1. Hg<sub>2</sub>ScTaO<sub>6</sub> (R-3, rhombohedral): HSE06 calculated smallest direct gap 2.90 eV
2. LiNdSe<sub>2</sub> (I4<sub>1</sub>/amd, tetragonal), H in an interstitial position: r2SCAN+rVV10, against HSE06's band edges (remark: 4f levels left out) deepest defect level measured from the nearest band edge 0.59 eV, position of the defect's donor level below E<sub>CBM</sub> 0.59 eV, H<sub>i</sub> acceptor level above the VBM 1.62 eV
3. wurtzite-derived MgGeN<sub>2</sub>, Mn atom occupying a Mg lattice site: the study of a defect in HSE06 (on r2SCAN's structures) donor ionisation energy E<sub>C</sub> − E<sub>D</sub> calculated with HSE06 3.16 eV, HSE06 trap depth of the deepest defect level, relative to the nearest band edge 0.98 eV
4. LaTiSbO6 (P312), temperature: 300, carriers: electrons, doping: 19: strained cells' stresses (r2SCAN+rVV10) longitudinal modulus used as AMSET input 224 GPa